Computed values

formula	symmetry	case	functional	remark	result
Ag2ZnCl4	I-4	Au substituting for Zn, 1 in 5	r2SCAN meta-GGA	-	substitution energy E_sub 3.5 eV
TiCoNi6	P4/mmm	Cu substituting for Ni (site 2 of 2), 1 in 24	r2SCAN meta-GGA	-	electronic density of states near the Fermi level (within about 0.4 eV) 0.795 states/eV per atom; spin polarisation near the Fermi level -65.37 %; cell spin magnetic moment 15.64 Bohr magnetons; maximum spin magnetic moment on a single atom 2.156 Bohr magnetons
C2OZr3	C2/m, no. 12	-	DFT (PBEsol)	-	bulk modulus B 226 GPa
FIRb	-	(101) surface slab, ~8 Å thick, indexed on the ordered crystal's axes	HISS	-	ionization energy 5.2 eV
Ag5Al7	P2/m, no. 10	-	DFT (PBEsol)	-	electronic density of states near the Fermi level (within about 0.4 eV) 0.336 states/eV per atom
La2Ni3IrGe4	Cmm2	-	r2SCAN meta-GGA	-	electronic density of states near the Fermi level (within about 0.4 eV) 0.637 states/eV per atom
La2O6VZn (11-20) surface	R-3, no. 148	thickness t = 5.6 Å	r2SCAN+D3(BJ)	doubtful: it includes the strain energy of another functional's geometry	surface formation energy 1.1 J m⁻²
half-Heusler TaCoSn	F-43m	Al substituting for Sn, 1 in 8	r2SCAN meta-GGA	-	substitution energy E_sub 0.5 eV
triclinic NbS3	-	point defect Mn_Nb (site 2 of 2), substituted fraction x = 1/8	DFT-LDA	-	cell spin magnetic moment 4 Bohr magnetons; maximum spin magnetic moment on a single atom 3.666 Bohr magnetons
MgCdZnSe3	P63mc	(10-10) surface, 7.2 Å film	DFT (PBEsol)	-	surface formation energy 0.3 J m⁻²
AuLa2Pt2	P4/mbm, no. 127	-	DFT (PBEsol)	-	average volume per atom 23 Å^3/atom
Ba4CaO12Sn3	Im-3m, no. 229	neutral point defect V_O (next to 2 Sn), cell size N_atoms = 40	OFR2	-	electronic density of states near the Fermi level (within about 0.4 eV) 0.639 states/eV per atom
CeTi2O6	P-31m	neutral F interstitial, 27-atom cell	N12	-	cell spin magnetic moment 1 Bohr magnetons; maximum spin magnetic moment on a single atom 0.464 Bohr magnetons
Br6Cs2NaTi	-	(110) surface slab, ≈8 Å thick, Br → Cl substitution at the outermost Br sites	HSE06 hybrid DFT	-	E_vac − E_CBM 2.9 eV
Mg3O8V2	Cmce, no. 64	point defect Ge_Mg (site 1 of 2), substituted fraction x = 1/6	HSE06 hybrid DFT	doubtful: it includes the strain energy of another functional's geometry	substitution energy E_sub 4.9 eV
W	Pm-3n, no. 223	-	r2SCAN meta-GGA	doubtful: the average over energy may be far from the value at the Fermi level itself, and can even change the other way	electronic density of states near the Fermi level (within about 0.4 eV) 0.382 states/eV per atom
Hf2Se6Ti	-	2D sheet	r2SCAN+D3(BJ)-ATM	-	ionization energy 5.7 eV
Nb15In	Pm-3m	neutral O interstitial, 32-atom cell, In-rich	N12	doubtful: it includes the strain energy of another functional's geometry	formation energy E_f -3.5 eV
GaNiSc2 (1 1 0) surface	P4/mmm, no. 123	thickness t = 4.5 Å	r2SCAN meta-GGA	-	average nearest-neighbor distance ⟨d_NN⟩ 2.554 Å; extent of the slab's atomic coordinates along the surface normal 2.384 Å; minimum atomic pair distance r_min 2.454 Å
Mo2Se8VW	Pmm2, no. 25	neutral point defect Mo_i, relative to the pure elements, supercell of 24 atoms	MACE-MPA-0 (machine-learned potential)	doubtful: it includes the strain energy of another functional's geometry	formation energy E_f 2.1 eV
Ni3Si4Ti2 (1 1 0) surface	Cmce, no. 64	thickness t = 9.4 Å	HSE06 hybrid DFT	doubtful: it includes the strain energy of another functional's geometry	surface formation energy 2.0 J m⁻²
BiInO2Sc	I4mm, no. 107	-	DFT (PBEsol)	-	electronic density of states near the Fermi level (within about 0.4 eV) 0.217 states/eV per atom; formation energy referenced to the I4/mmm phases of Sc2BiO2 and In2BiO2 6.699 meV atom⁻¹
AgAsS	Pnma	-	HSEsol	-	calculated max. energy gap near E_F 0.576 eV; calculated gap between the highest occupied and lowest unoccupied levels 0.576 eV
InLaO	P4/nmm, no. 129	-	DFT (PBEsol)	-	average volume per atom 23 Å^3/atom
Al3As2Ga3P4	P3m1, no. 156	neutral point defect V_Al (site 3 of 3), cell size N_atoms = 48	DFT (PBEsol)	doubtful: the moment doesn't fit the electron count, so bands are partly filled on this k-mesh	cell spin magnetic moment 0.807 Bohr magnetons; maximum spin magnetic moment on a single atom 0.225 Bohr magnetons
Rh2V	Fmmm, no. 69	-	HISS+SOC	-	electronic density of states near the Fermi level (within about 0.4 eV) 0.770 states/eV per atom
NiPdSn (10-10) surface	P-62m, no. 189	thickness t = 12.2 Å	r2SCAN meta-GGA	-	WF 4.7 eV
CNbV2	Cmcm, no. 63	-	r2SCAN meta-GGA	-	lattice constant a 3.087 Å; cell parameter along the b axis 8.871 Å; length of lattice vector c 6.918 Å; mass density 7.250 g cm⁻³; average nearest-neighbor distance ⟨d_NN⟩ 2.246 Å; minimum atomic pair distance r_min 2.175 Å
Au2Ba2Sn (0 1 0) surface	Immm, no. 71	thickness t = 6.4 Å	HSE06 hybrid DFT	-	E_vac − E_CBM 2.6 eV
Mn4NbZr (10-10) surface	P-3m1, no. 164	thickness t = 12.5 Å	r2SCAN+rVV10	-	electronic density of states near the Fermi level (within about 0.2 eV) 0.781 states/eV per atom; spin polarisation near the Fermi level -9.76 %; maximum spin magnetic moment on a single atom 4.079 Bohr magnetons
orthorhombic GeNi (0 1 0) surface	Pnma, no. 62	thickness t = 3.4 Å	vdW-DF-cx	-	WF 4.7 eV
Co7Ag3	Amm2	-	EAM (force field)	-	bulk modulus B 149 GPa